{"formula": "WTeReO9", "sg": "P3m1, No. 156", "xc": "DFT-PBE", "remark": "doubtful: the average over energy may be far from the value at the Fermi level itself, and can even change the other way", "DOS within ~0.4 eV of EF [states/eV per atom]": 0.250}
{"formula": "Hf3Ni2Si3", "sg": "Cmcm, No. 63", "xc": "AM05", "DOS within ~0.4 eV of EF [states/eV per atom]": 0.492}
{"formula": "Ir4Ni4Ge3Si5", "sg": "Pm", "xc": "DFT-PBE", "DOS within ~0.4 eV of EF [states/eV per atom]": 0.337}
{"formula": "WMo7N8", "sg": "P2/m", "xc": "DFT-r2SCAN", "DOS within ~0.4 eV of EF [states/eV per atom]": 0.378}
{"formula": "Cu6FeGeS8", "sg": "F-43m", "case": "at 5 GPa", "xc": "DFT-PBEsol", "DOS within ~0.4 eV of EF [states/eV per atom]": 0.497, "spin polarisation of the electronic states near the Fermi level [%]": 4.55}
{"formula": "W2TiReS8", "sg": "P3m1, No. 156", "xc": "PBE+D3(BJ)", "remark": "doubtful", "DOS within ~0.4 eV of EF [states/eV per atom]": 0.300, "spin polarisation of the electronic states near the Fermi level [%]": 12.12, "highest spin moment of any atom [μ_B]": 0.292}
{"formula": "CoAl", "sg": "R-3m, No. 166", "case": "spin-polarized, FM", "xc": "DFT-PBE", "DOS within ~0.4 eV of EF [states/eV per atom]": 0.878, "spin polarisation of the electronic states near the Fermi level [%]": -33.35, "highest spin moment of any atom [μ_B]": 0.724}
{"formula": "AgPd6AuSn4", "sg": "C2/m, No. 12", "case": "ε_biax = -1% in the (001) plane", "xc": "DFT-PBEsol", "DOS within ~0.4 eV of EF [states/eV per atom]": 0.343, "energy difference ΔE with respect to the unstrained lattice [meV per atom]": 1.150, "mean in-plane stress σ∥ (positive = tensile) [GPa]": -0.973}